Calculated properties

* a-SiO2 terminated by OH at an areal density of 4.1 nm⁻², band of the Si-O stretch of OH bonded to Si (mixed with the motion of the slab's own bonds; the lower in wavenumber of 2 such; 4 modes per cell) at the reacting site before the step O-H* + Hf(NEtMe)4 → O-Hf(NEtMe)3* + HNEtMe, cell area 1.5 nm²: rev-vdW-DF2 (remark: not checked against measurements; one small patch, and a learned potential made the glass) infrared intensity per cell for polarization perpendicular to the surface 250 km/mol